magnesium metasilicate (MgSiO3) in R32 by rigid-ion Morse (force field) → G_Hill 75.23 GPa, aggregate Young's modulus Y (VRH) 202.1 GPa, elastic tensor component C11 340.0 GPa, elastic tensor component C12 177.6 GPa, elastic tensor component C13 110.5 GPa, elastic tensor component C33 457.0 GPa [lab value: MgSiO3 (perovskite): shear modulus 175 GPa (aggregate average, Brillouin spectroscopy); MgSiO3 (phase not stated): Young's modulus 90 GPa (ceramic)]
Ge3Ni3PtSi in Pm by MACE-MPA-0 (machine-learned potential) → G_Hill 57.33 GPa, aggregate Young's modulus Y (VRH) 151.3 GPa
Rb3K3Ag2O2 in P-4m2 by PBE → G_Hill 9.68 GPa, aggregate Young's modulus Y (VRH) 24.00 GPa, elastic tensor component C11 31.85 GPa, elastic tensor component C12 7.15 GPa, elastic tensor component C13 7.10 GPa
CdI2-type hafnium disulphide by PBE+D3(BJ) → G_Hill 28.33 GPa, aggregate Young's modulus Y (VRH) 68.47 GPa, elastic tensor component C11 144.2 GPa, elastic tensor component C12 26.03 GPa, elastic tensor component C13 8.00 GPa
RbKBrI in P4/mmm by PET-OMAD-S (machine-learned potential) → G_Hill 6.07 GPa, aggregate Young's modulus Y (VRH) 15.58 GPa, elastic tensor component C11 20.30 GPa, elastic tensor component C12 12.78 GPa, elastic tensor component C13 3.27 GPa, elastic tensor component C33 28.32 GPa
CuAu-ordered Ga0.5Al0.5As by PBE → G_Hill 40.21 GPa, aggregate Young's modulus Y (VRH) 99.79 GPa, Poisson's ratio (Voigt–Reuss–Hill average) 0.241, HV (empirical estimate) 6.072 GPa, polycrystalline P-wave velocity 5.218 km s⁻¹
TaNbC in P2/m by PET-OMat-S (machine-learned potential) → G_Hill 99.35 GPa, aggregate Young's modulus Y (VRH) 259.3 GPa, maximum zone-centre phonon frequency ω_max of the modelled cell 661.5 1/cm, energy per atom referenced to the Pm atomic arrangement 1.078 meV/atom
B2 AuMn in Pm-3m by PET-OMat-S (machine-learned potential) (remark: not the ground state) → G_Hill 27.62 GPa, aggregate Young's modulus Y (VRH) 76.15 GPa, elastic tensor component C11 112.8 GPa, elastic tensor component C12 100.0 GPa, elastic tensor component C44 64.77 GPa, Poisson's ratio (Voigt–Reuss–Hill average) 0.378